rev-vdW-DF2 run on gaseous AlC10H21N2, the monomer of Al2(C8H15N2)2(Me)4 (C8H15N2 has SMILES CC(C)(C)N=C1CCC[N-]1), from the crystal with space group P21/c, 4 formula units per primitive cell finished: dipole moment = 3.84 D
r²SCAN+rVV10 run on Si(100)-(2×1) with two H atoms per dimer, one at each end, Cl atom (in Cl2Si; bonded to Si; one of 2 alike) of reacted SiCl2 (inserted into a surface Si-Si bond), areal coverage of 0.85 per square nanometer (remark: other products may be lower) finished: Cl–Si bond length = 2.09 Å, height z (z = 0 at the top heavy atom of the adsorbate-free surface) = 2.4 Å
ωB97M-V//r²SCAN+rVV10 run on amorphous Ta2O5 with 4.7 OH per nm², dimethylbis(methylcyclopentadienyl)hafnium adsorbed, 1.27 nm² cell (remark: not checked against measurements; one patch of a glass that a learned potential made; the slab has a lower form) finished: molecular adsorption energy (negative if bound) = -1.55 eV
ωB97X-D3(BJ) run on gaseous ZrHCl2, name: dichlorohydridozirconium finished: harmonic vibrational frequency of mode 1 of 6 (ascending order) = 89 1/cm, harmonic vibrational frequency of mode 2 of 6 (ascending order) = 98 1/cm, harmonic vibrational frequency of mode 3 of 6 (ascending order) = 387 1/cm, harmonic vibrational frequency of mode 4 of 6 (ascending order) = 390 1/cm, harmonic vibrational frequency of mode 5 of 6 (ascending order) = 540 1/cm, harmonic vibrational frequency of mode 6 of 6 (ascending order) = 1644 1/cm
PBE0-D3(BJ)//ωB97X-D3(BJ) run on gas-phase ion-pair formation e⁻ + InMe2(nBu) → InMe(nBu)⁺ + CH3⁻ + e⁻ (remark: not checked against measurements) finished: thermodynamic threshold energy at 0 K = 8.19 eV
scalar-relativistic ωB97M-V run on an isolated pair of neutral Kr and Au atoms, lowest electronic state found, relative to the separate atoms (remark: not checked against measurements) finished: interaction potential at an internuclear distance of 0.8 Å = 628.3 eV, interaction potential at an internuclear distance of 0.9 Å = 386.7 eV, interaction potential at an internuclear distance of 1 Å = 240.6 eV, interaction potential at an internuclear distance of 1.1 Å = 152.3 eV, interaction potential at an internuclear distance of 1.2 Å = 97.96 eV, interaction potential at an internuclear distance of 1.3 Å = 63.82 eV
rev-vdW-DF2//r²SCAN+rVV10 run on AlCl3 adsorbed on chlorinated α-Al2O3(0001), with 5.1 terminal Cl and 5.1 bridging OH per nm², coverage 0.73 per nm², intact (remark: not checked against measurements) finished: ΔE_ads relative to ½ Al₂Cl₆(g) = 0.03 eV
DFT-r2SCAN run on gallium zinc oxide (amorphous, 1 Ga per 5 Zn), Zn atom (bonded to 4 O; 3.73 Å from the defect) at an O vacancy holding one H (charge +1; as H on metal; the missing O was bonded to 2 Ga and 1 Zn; nearest metals Ga at 1.7 Å, Zn at 1.8 Å, Ga at 3.0 Å, Zn at 3.5 Å and Zn at 3.5 Å) (remark: such values missed their lab check; a learned potential made the glass; includes a lasting rearrangement of the glass) finished: ⁶⁷Zn NMR quadrupolar coupling parameter C_Q = -17.4 MHz, asymmetry parameter of the nuclear quadrupole interaction = 0.47
transition-state theory on rev-vdW-DF2//r²SCAN+rVV10 run on clean TiSi₂(001) with the C54 structure, reaction Hf(NMe2)4 → Hf(NMe2)3* + NMe2* (Hf(NMe2)4 = tetrakis(dimethylamido)hafnium) at a full inhibitor layer of aniline (bound by aniline → C6H6N* + H*; 4.5 per nm²), 1.57 nm² slab cell, gas phase at 10 Pa (remark: not checked against measurements; from a constrained structure, not a true saddle; other bonds change too; the final products' energy is unknown; the slab has a lower form; with estimated vibrations) finished: log10 of the site-normalised net rate (s⁻¹) at 150 °C, parallel reactions not considered = -60.4, log10 of the site-normalised net rate (s⁻¹) at 250 °C, parallel reactions not considered = -50.2, log10 of the site-normalised net rate (s⁻¹) at 350 °C, parallel reactions not considered = -43.3
HISS run on interstitial H near the interface of GeO2 on Ge(001), 1.7 Å into the amorphous GeO2 from interface 1, bonded to 1 O at charge +1, bonded to 1 H at charge -1 (remark: one site in one model; a metastable level in HSE06; its rebonding leaves an atom further out short of a bond; the defect moves or rebonds away from this site; the H stays a proton, with its electrons on the stack's own atoms; its depth differs with its charge; the same calculation in HSE06 missed its lab check) finished: defect level (0/-1) above EV of germanium = 0.34 eV
r²SCAN+rVV10 run on initially clean monoclinic HfO₂(1̄11) with 6.9 × 10¹⁴ O atoms per cm² replaced, each by 2 Br atoms, reaction O(surface) + Br2(g) → 2 Br(surface) + 1/2 O2(g), 1.31 nm² surface cell (remark: not checked against measurements; a rebuilt layer, which a real surface needn't reach) finished: mean differential reaction energy over the range from zero to this coverage = 0.81 eV
PBEsol ΔSCF on r²SCAN+rVV10 geometries run on Ge(100)-p(2×2) (clean, buckled dimers), surface Ge atom (bonded to 3 Ge, and to O of the adsorbate; 3.2 Å below the adsorbate-free surface's top heavy atom) beside reacted O3 (split into O (on Ge) and O2 (on Ge)), areal coverage of 0.78 per square nanometer (remark: a 3p hole stands in for the 3d one; other products may be lower) finished: binding energy Eb of the germanium 3d5/2 level with respect to the vacuum level of the surface without adsorbates (calibrated to one measured line) = 34.36 eV, binding energy offset of the germanium 3d5/2 photoemission peak from the substrate's own peak = 0.54 eV
ωB97M-V/SMD//B3LYP-D4 run on third transition state in the aqueous cleavage of the Si-N bond of SiF2-NH in the ring SiF2NH(SiH2NH)2 (a cluster model of silicon nitride) by acid hydrolysis with H3O⁺, 3 further explicit waters, etchant at 1 mol/L, associative path; at this point: 2 H transfers finished: Wiberg index of the scissile Si–N bond to the leaving group = 0.57, intrinsic atomic orbital (IAO) charge on the Si center = 1.89 e, IAO-derived partial atomic charge on the N being displaced = -1.08 e
CCSD(T)//ωB97X-D3(BJ) run on unimolecular gas-phase decomposition of SnF(OH)₃ to SnF(OH)₂ + OH (remark: not checked against measurements) finished: bond strength (BDE, 0 K) = 3.84 eV
B3LYP-D4/C-PCM with no outer waters run on aqueous species Co(NH₃)₂(OH)(H₂O)₃⁺, octahedral, spin multiplicity 4 finished: Co–N(ammine) bond distance = 2.169 Å, bond length R(Co–OH) = 1.970 Å, shortest Co–O(aqua) bond length = 2.223 Å, maximum Co–O distance to coordinated water = 2.245 Å
ωB97M-V//ωB97X-D3(BJ) run on VI₄⁻(g) → VI₃⁻(g) + I(g) (remark: not checked against measurements; unsure, as CCSD(T) disagrees) finished: E_diss at 0 K = 2.22 eV
DFT-r2SCAN run on indium zinc oxide (amorphous, 1 In per 2 Zn), In atom (bonded to 5 O; to 6 O without the defect; 2.35 Å from the defect) at an O vacancy (charge +2; the missing O was bonded to 3 In and 1 Zn; nearest metals In at 2.3 Å, Zn at 2.5 Å, In at 2.7 Å, In at 3.2 Å and In at 3.3 Å) (remark: not checked against measurements; a learned potential made the glass; without the cell's charged background, about 0.2 eV higher per unit of positive charge; with the core hole its sign may differ) finished: ΔEB(In 1s, initial state) with respect to the pristine-film In average = 0.15 eV, initial-state In 1s core-level binding energy shift relative to the same atom in the defect-free structure = 0.45 eV
rev-vdW-DF2 run on bare Pt(111), ordered monolayer of the thiol C8H18S (R-SH → RS* + ½ H2, R = octyl), 4.28 molecules per nm², 2 per cell (remark: this kind of calculation missed its lab check) finished: monolayer height, measured from the uncoated surface's highest atom to the molecules' highest atom with H omitted = 9.8 Å
DFT-r2SCAN run on V_O in W(110)/a-Al₂O₃/W(110), at interface 1, 1.4 Å away from the last atomic plane of the electrode, bonded to 1×Al and 3×W, 8.8×10¹³ cm⁻² (remark: one site in one model; unstable Bader basins) finished: number of electrons transferred from the defect to the electrode (Bader) = 0.96
binary-encounter-Bethe (BEB) theory on Hartree-Fock orbitals with an ωB97M-V threshold run on gaseous Hf(NEtMe)3, name: tris(ethylmethylamido)hafnium (remark: not checked against measurements; Hartree-Fock's electronic state may differ from DFT's) finished: electron-impact ionization rate constant (Maxwellian EEDF, Te = 2 eV) = 2.9e-15 m³/s, electron-impact ionization rate constant (Maxwellian EEDF, Te = 3 eV) = 1.3e-14 m³/s, electron-impact ionization rate constant (Maxwellian EEDF, Te = 5 eV) = 5.8e-14 m³/s, electron-impact ionization rate constant (Maxwellian EEDF, Te = 10 eV) = 2.6e-13 m³/s
RPBE//rev-vdW-DF2 run on scission of surface-bound CH₂CH into surface-bound CH₂ and CH on the Al/Ni termination of NiAl(110) (remark: not checked against measurements) finished: ΔE_rxn (species adsorbed separately) = 0.60 eV
r²SCAN+rVV10//rev-vdW-DF2 run on BH₂ on Mo(110) with 10.7 preadsorbed O atoms per nm², surface cell area 1.12 nm² (remark: the same calculation in rev-vdW-DF2 missed its lab check on clean surfaces; the layer rearranges into a higher form than its reference, and a lower one may exist; the layer has a lower arrangement that the search missed) finished: formation energy relative to BH₃(g) and H₂(g) = -2.05 eV, adsorption energy relative to that on the clean surface (positive = destabilized) = 0.61 eV
DFT-HSE06 run on wurtzite GaN alloyed with Mg and Sn at 4.17% and 4.17% of the cation sites, respectively, zero pressure, one Ga₄₄Mg₂Sn₂N₄₈ SQS, single-domain state (remark: not checked against measurements) finished: e33 = 0.84 C/m², e31 = -0.44 C/m², e15 = -0.31 C/m², piezoelectric stress constant e31,f of a clamped thin film = -0.65 C/m²
RPBE//rev-vdW-DF2 run on CH3N(CH2)CH3 adsorbed on Al/Co-terminated CoAl(110) (remark: the same calculation in rev-vdW-DF2 missed its lab check) finished: formation energy taking CH₄(g), NH₃(g) and H₂(g) as reference states = 3.59 eV